Computed values

RbIrBiO6 (space group P312); vdW-DF-C09; electronic DOS in a window of about ±0.2 eV centered on the Fermi energy: 0.682 states/eV per atom; near-EF spin polarization: 35.95 %; highest spin magnetic moment among all atomic sites: 0.454 μB
KSrAs (space group P4/nmm, No. 129), constrained to the KSrSb lattice; HSE06+BSE; median energy of optical transitions: 2.575 eV
Fe3Ir2PdNi6 (space group Pmm2, No. 25); PET-OMat-S (machine-learned potential); volume: 12.2 Å^3/atom
ZrMo2Mn (space group F-43m, No. 216), constrained to the TiMo2Mn lattice; PBEsol; electronic DOS in a window of about ±0.2 eV centered on the Fermi energy: 0.728 states/eV per atom; avg. Fermi velocity vF: 4.245 10⁵ m/s; highest spin magnetic moment among all atomic sites: 0.000 μB
La2NiAlO6 (space group R-3, No. 148); r²SCAN; net magnetization: 0.10 Bohr magnetons per atom
RuAgPtNiAl4 (space group Pmmm); PBEsol; electronic DOS in a window of about ±0.2 eV centered on the Fermi energy: 0.299 states/eV per atom; arithmetic mean of the Voigt and Reuss shear moduli: 71.51 GPa; isotropic Young's modulus in the Voigt–Reuss–Hill (VRH) scheme: 188.8 GPa; Hill-averaged Poisson ratio: 0.320; longitudinal sound speed in the polycrystalline material: 5.577 km s⁻¹; shear sound speed (polycrystalline): 2.869 km s⁻¹
Sn13C (space group I-4m2, No. 119); BEEF-vdW; electronic DOS in a window of about ±0.4 eV centered on the Fermi energy: 0.209 states/eV per atom
Y6WS12 (space group R-3, No. 148), -0.8% equibiaxial strain in (0001); PBEsol; computed smallest direct gap: 0.701 eV
BiSb3S3 (space group R-3m), +2% biaxial strain in the (0001) plane; r2SCAN+D3(BJ); out-of-plane strain ε⊥ for the (0001) orientation: -2.992 %
hexagonal Y2O3 (space group P-3m1, No. 164), under uniaxial strain of -3.6% in the [1-100] direction, other dimensions fixed; HSE06; computed smallest direct gap: 6.248 eV; orientationally averaged effective hole mass (harmonic average): 0.881 m₀; ΔE vs. the undeformed cell: 15.64 meV/atom; applied uniaxial stress (σ > 0 for tension): -10.41 GPa; vs measured: unstrained Y2O3 (Ia-3): band gap 5.6 eV (approximate value)
NbV3O10 (space group P1, No. 1), under an applied pressure of 6 GPa; HSE06; computed E_gap: 2.98 eV
C3H3N3S3 (space group P-1, No. 2), under an applied pressure of 1 GPa; r2SCAN+D3(BJ); lowest zone-centre optic mode frequency (negative when imaginary): 24.45 cm⁻¹
CsCoS2 (space group R3m, No. 160), constrained to the CsIrS2 lattice; HSE06; computed E_gap: 1.79 eV
SiH8 (space group I-4m2, No. 119), under an applied pressure of 0.5 GPa; rev-vdW-DF2 (remark: without LO-TO splitting); highest Γ-point phonon frequency: 4282 cm⁻¹
AgSeO2F (space group P2_1/m, No. 11); M06-SX; computed smallest direct gap: 4.506 eV
H6InGaN2F6 (space group Cm), -1% biaxial strain in the (001) plane; LDA; conduction-band effective mass: 0.56 m₀
As2TeO6 (space group Cmce, No. 64); r²SCAN; computed smallest direct gap: 1.314 eV
ScMn2 (space group Fd-3m, No. 227); vdW-DF-cx; E_form: -0.17 eV atom⁻¹
BaCu2SnGe (space group I4mm), +2.4% biaxial strain in the (001) plane; HSE06; volume: 22.8 Å^3/atom
Y2Cu2Cd (space group Immm, No. 71), constrained to the La2Cu2Cd lattice; r²SCAN; electronic DOS in a window of about ±0.2 eV centered on the Fermi energy: 0.664 states/eV per atom
hexagonal WO3 (space group P6/mmm); r²SCAN (remark: doubtful); orientationally averaged effective hole mass (harmonic average): 1.839 m₀
Mn4HgO5 (space group I4/m, No. 87), ferromagnetic configuration; PBEsol+SOC; net magnetization: 1.91 Bohr magnetons per atom
NdPt2Zn3 (space group P6/mmm, No. 191); r²SCAN; volume: 17.7 Å^3/atom
PdCuZn4 (space group C2/m); PET-OMAD-S (machine-learned potential); lowest zone-centre optic mode frequency (negative when imaginary): 106.4 cm⁻¹